First-principles data

We ran PBEsol on B₂NAs (No. 156) and found that its density of states within about 0.2 eV of the Fermi level is 0.052 states/eV per atom.
We ran LDA (VWN) on SrMnO₃ (strontium manganite) (No. 221) (remark: not the ground state; doubtful) and found that its density of states within about 0.2 eV of the Fermi level is 0.360 states/eV per atom and its spin polarisation near the Fermi level is 87.99 %.
We ran optB86b-vdW on AuScSTe (No. 160) (remark: doubtful) and found that its density of states within about 0.2 eV of the Fermi level is 0.051 states/eV per atom.
We ran revPBE on Zr₃NbN₄ (No. 65) and found that its density of states within about 0.2 eV of the Fermi level is 0.377 states/eV per atom.
When ZrTa₃Si₄ (No. 6) ([001], [010] shear strain component = +3.6%) is calculated with PBE, the density of states within about 0.2 eV of the Fermi level is 0.475 states/eV per atom.
When ordered ZrSe₀.₅Te₁.₅ (No. 156) ([112̄0], [0001] shear strain component = +4.5%) is calculated with PBE, the density of states within about 0.2 eV of the Fermi level is 0.297 states/eV per atom.
When PtAgCuAl (No. 47) (uniaxially strained by +3.6% along [001], zero transverse strain) is calculated with PBE, the density of states within about 0.2 eV of the Fermi level is 0.383 states/eV per atom, the energy relative to the unstrained cell is 10.69 meV/atom and the uniaxial stress, positive in tension is 6.256 GPa.
We ran PBE on Ti₂CN (No. 164) (uniaxial [0001] strain of +2.25%) and found that its density of states within about 0.2 eV of the Fermi level is 0.403 states/eV per atom, its mean Fermi velocity is 3.823 10⁵ m/s, its energy relative to the unstrained cell is 7.924 meV/atom and its uniaxial stress, positive in tension is 11.50 GPa.
We ran PBEsol on a free-standing 2D crystal of ordered NiSe₀.₅Te₀.₅ and found that its density of states within about 0.2 eV of the Fermi level is 0.914 states/eV per atom.
We ran LDA on Cd4MnSe5 (R3m) (at 2 GPa) and found that its density of states within about 0.2 eV of the Fermi level is 0.011 states/eV per atom and its largest spin moment on one atom is 4.657 μB.
We ran PBEsol on gamma-TiCu (No. 129) (uniaxial [110] strain of -1.5%) and found that its density of states within about 0.2 eV of the Fermi level is 0.595 states/eV per atom, its mean Fermi velocity is 3.988 10⁵ m/s and its energy relative to the unstrained cell is 2.030 meV/atom.
When TaTiRu₂Rh₂Co₂ (No. 47) is calculated with PBE, the density of states within about 0.2 eV of the Fermi level is 1.046 states/eV per atom.
We ran PBE+D3(BJ) on TaReS₂Se₂ (No. 187) and found that its density of states within about 0.2 eV of the Fermi level is 0.683 states/eV per atom, its spin polarisation near the Fermi level is 20.87 % and its largest spin moment on one atom is 0.292 μB.
We ran r2SCAN on Pt2TaSi (Pmc21) (+0.75% uniaxial strain along [001]) and found that its density of states within about 0.2 eV of the Fermi level is 0.449 states/eV per atom.
When alpha-Zr (P63/mmc) (-2.4% biaxial strain in the (0001) plane) is calculated with PBEsol, the density of states within about 0.2 eV of the Fermi level is 1.058 states/eV per atom, the mean Fermi velocity is 3.469 10⁵ m/s and the mean in-plane stress, positive in tension is -3.284 GPa.
When tetragonal SRO (No. 140) (uniaxial [110] strain of +1%) is calculated with LDA, the density of states within about 0.2 eV of the Fermi level is 0.692 states/eV per atom, the spin polarisation near the Fermi level is -14.99 % and the largest spin moment on one atom is 0.958 μB. In experiments on unstrained SrRuO3 (perovskite, Pnma), the ordered moment is 1.4 μB (for Ru, neutron diffraction).